{"compound": "rhombohedral CuInGe2O6", "space_group": "R3", "system": "at the lattice parameters of CuInSi2O6", "method": "DFT-HSE06", "computed E_g (direct) [eV]": 1.815}
{"compound": "monoclinic Cd3Be3SSe5", "space_group": "Cm", "method": "MACE-MPA-0 (machine-learned potential)", "bulk modulus [GPa]": 59}
{"compound": "monoclinic ordered Sn0.25Ge0.75O2", "space_group": "C2/m", "system": "+2% [100] uniaxial strain", "method": "HSE06@PBE", "computed energy gap [eV]": 3.09}
{"compound": "hexagonal Cs2AgAuS2", "space_group": "P-6m2", "method": "DFT-PBEsol", "average volume per atom [Å3/atom]": 28.1}
{"compound": "InNbS3", "space_group": "P21/m", "method": "DFT (LDA)", "electronic density of states near the Fermi level (within about 0.2 eV) [states/eV per atom]": 0.216}
{"compound": "Ag4In4S6TeSe", "space_group": "P1", "method": "DFT-r2SCAN", "ΔH_f [eV per atom]": -0.54}
{"compound": "ScSF", "space_group": "P4/nmm", "method": "DFT-PBEsol", "bulk modulus [GPa]": 129}
{"compound": "trigonal ordered In0.25Al0.75As0.875Sb0.125", "space_group": "P3m1", "method": "PET-OMat-S (machine-learned potential)", "ΔH_f [eV per atom]": -0.35}
{"compound": "Ga2AlN3", "space_group": "Cm", "system": "Cm order with 50% unlike pairs", "method": "r²SCAN+rVV10", "remark": "doubtful: it includes the strain energy of another functional's geometry", "ΔH_f [eV per atom]": -1.07}
{"compound": "orthorhombic AgZn5", "space_group": "Cmmm", "method": "LAK", "remark": "doubtful: it includes the strain energy of another functional's geometry", "ΔH_f [eV per atom]": 0.07}
{"compound": "Co3Ni3GeSi5", "space_group": "Pmm2", "system": "-1.5% biaxial strain in the (001) plane", "method": "DFT (LDA)", "electronic density of states near the Fermi level (within about 0.4 eV) [states/eV per atom]": 0.447, "spin polarisation near the Fermi level [%]": -13.22, "maximum atom-resolved spin moment [Bohr magnetons]": 0.408}
{"compound": "U2RhMg8", "space_group": "P4/mmm", "method": "DFT-HSE06", "remark": "doubtful: it includes the strain energy of another functional's geometry", "ΔH_f [eV per atom]": 0.03}
{"compound": "orthorhombic Mg3GaSn4", "space_group": "Pmmm", "system": "(001) in-plane biaxial strain of -0.5%", "method": "DFT-r2SCAN", "lattice parameter a [Å]": 4.289, "lattice constant b [Å]": 4.480, "lattice parameter c [Å]": 9.618, "density [g/cc]": 5.548, "average nearest-neighbor distance ⟨d_NN⟩ [Å]": 3.102, "shortest bond length from Ga to its first coordination sphere [Å]": 3.101}
{"compound": "tetragonal MnPd3Ni4", "space_group": "I4/mmm", "method": "DFT-PBEsol", "elastic stiffness constant C44 [GPa]": 121.9, "polycrystalline Poisson's ratio ν (Hill average)": 0.307, "polycrystalline P-wave velocity [km/s]": 5.545, "isotropic aggregate V_S [km/s]": 2.927, "θ_D from elastic constants [K]": 421.6}
{"compound": "cubic Mn3Ge", "space_group": "Pm-3m", "experimental value": "Mn3Ge (D0_19, P63/mmc): ordered moment 2.4 μB (for Mn, 77 K, composition Mn3.4Ge)", "method": "PBEsol+SOC", "electronic density of states near the Fermi level (within about 0.2 eV) [states/eV per atom]": 1.122, "maximum atom-resolved spin moment [Bohr magnetons]": 1.671, "maximum absolute local orbital moment [Bohr magnetons]": 0.019}
{"compound": "CsCl-type FeAl", "system": "-1% [110] uniaxial strain", "method": "DFT-HSE06", "remark": "doubtful: the cells may be in different spin or electronic states, so their differences needn't come from the stated change", "total magnetic moment per atom [μB per atom]": 0.47}